Relaxed structures from a DFT study of Al on Zr's site next to N on O's site in ZrO2 (P21/c); on the O site with 3 Zr at a mean 2.09 Å

They can include metastable forms, forms that only their symmetry keeps from distorting, and reference structures, such as a clean host or a free molecule. Many lattices were held, and may come from another functional. Learned potentials proposed many of the starting structures, and made any amorphous part.

A supercell with the defect (1 Al, 1 N, 95 O and 47 Zr atoms, charge +1, net moment 1 μB), relaxed in HSE06:
144
Lattice="-4.2917 -10.4497 -5.2508 4.2917 -10.4497 5.2508 -11.1685 5.2249 5.2802" pbc="T T T"
Zr -3.379 -10.158 -3.712
O -4.953 -9.107 -2.756
O -4.508 -11.813 -2.462
O -4.498 -6.566 -2.502
O -2.615 -9.515 -1.853
O -2.597 -14.763 -1.842
O -7.769 -9.557 -1.834
O -2.602 -4.212 -1.85
Zr -6.062 -10.672 -1.498
Zr -6.106 -5.503 -1.535
Zr -3.801 -13.294 -1.066
Zr -8.986 -8.073 -1.085
Zr -3.823 -8.04 -1.085
O -2.106 -17.377 -0.792
O -7.257 -12.156 -0.77
O -2.109 -12.145 -0.772
O -7.278 -6.959 -0.768
O -12.437 -6.917 -0.761
O -2.128 -6.898 -0.771
O -0.197 -19.67 -0.196
O -5.375 -14.416 -0.102
O -0.218 -14.395 -0.12
O -10.551 -9.178 -0.106
O -5.378 -9.183 -0.115
O -0.235 -9.168 -0.131
O -5.416 -3.99 -0.134
O -0.25 -3.95 -0.111
O -10.537 -3.95 -0.102
O -10.095 -6.498 0.147
O -4.94 -6.504 0.134
O -4.928 -11.723 0.155
O 0.092 -1.353 0.172
O -3.068 -3.465 0.696
O -3.035 -13.971 0.802
O -8.203 -8.755 0.798
O -3.042 -8.738 0.794
O -13.357 -3.49 0.826
O -8.199 -3.519 0.802
Zr -1.336 -18.077 1.072
Zr -6.503 -12.843 1.125
Zr -1.34 -12.832 1.094
Zr -11.667 -7.613 1.123
Zr -6.504 -7.625 1.123
Zr -1.333 -7.619 1.104
Zr -11.64 -2.37 1.13
Zr -6.513 -2.382 1.128
Zr -1.376 -2.495 1.265
Zr -4.258 -15.462 1.537
Zr 0.918 -15.44 1.515
Zr -4.244 -10.23 1.54
Zr 0.922 -10.225 1.529
Zr -9.407 -5.003 1.543
Zr -4.249 -5.021 1.542
Zr 0.929 -5.012 1.517
Zr -4.237 0.216 1.536
Zr -9.403 -10.226 1.55
O -2.552 -16.606 1.839
O -2.52 -11.344 1.848
O -2.537 -6.114 1.84
O -7.697 -0.899 1.846
O -2.551 -0.944 1.844
O -7.699 -11.355 1.869
O -12.897 -6.128 1.861
O -7.71 -6.148 1.87
O -0.696 -14.354 2.511
O -5.81 -14.331 2.522
O -10.965 -9.106 2.524
O -5.807 -9.1 2.518
O -0.638 -9.13 2.504
O -10.971 -3.877 2.523
O -5.8 -3.884 2.503
O -0.643 -3.932 2.55
O -5.81 1.335 2.515
O -5.359 -17.023 2.77
O -10.511 -11.807 2.761
O -5.357 -11.788 2.776
O -0.175 -11.822 2.77
O -10.54 -6.557 2.776
O -5.352 -6.551 2.755
O -0.213 -6.585 2.754
O -10.526 -1.329 2.776
O -5.365 -1.343 2.758
O -3.488 -14.79 3.422
O -8.622 -14.749 3.417
O -3.475 -9.553 3.432
O -8.626 -9.527 3.437
O 1.71 -9.509 3.407
O -8.63 -4.307 3.419
O -3.44 -4.284 3.376
O -8.627 0.909 3.413
Zr -6.926 -15.891 3.746
Zr -12.065 -10.666 3.75
Zr -1.773 -10.664 3.736
Zr -6.931 -5.438 3.746
Zr -6.917 -0.221 3.738
Zr -6.928 -10.668 3.752
Zr -1.768 -5.47 3.751
Zr -12.08 -5.437 3.753
Zr -12.085 -0.203 3.766
Zr 0.302 -13.37 4.122
Zr -9.819 2.374 4.109
Zr -9.829 -13.29 4.172
Zr -4.677 -13.289 4.163
Zr -4.688 -8.059 4.169
Zr 0.486 -8.068 4.155
Zr -9.818 -8.045 4.188
Zr -9.838 -2.83 4.167
Zr -4.67 -2.837 4.168
O -2.946 -12.177 4.471
O -8.126 -12.141 4.51
O -8.148 -6.881 4.541
O -2.978 -6.937 4.473
O -8.13 -1.699 4.476
N 3.215 -11.697 4.682
O -1.085 -9.197 5.137
O -6.239 -3.951 5.139
O -6.243 -9.177 5.151
O -0.601 -11.751 5.371
O -10.939 -11.711 5.398
O -5.781 -11.721 5.398
O -10.94 -6.48 5.414
O -5.79 -6.495 5.375
O -0.638 -6.507 5.387
O -10.943 -1.268 5.402
O -5.787 -1.264 5.381
O 1.251 -8.75 6.04
O -9.057 -3.521 6.048
O -3.903 -3.524 6.038
O -9.083 1.723 6.046
O -9.065 -8.706 6.081
O -3.908 -8.737 6.052
Zr -7.352 -2.379 6.347
Zr -7.351 -7.559 6.431
Zr -2.199 -7.623 6.366
Zr -5.117 -10.221 6.779
Zr -5.102 -5.041 6.804
O -8.568 -11.333 7.134
O -3.373 -6.115 7.094
O -8.547 -0.898 7.105
O -8.503 -6.063 7.243
O -6.683 -9.109 7.776
O -6.721 -3.895 7.763
O -6.11 -6.574 7.994
Al -7.825 -5.024 8.691
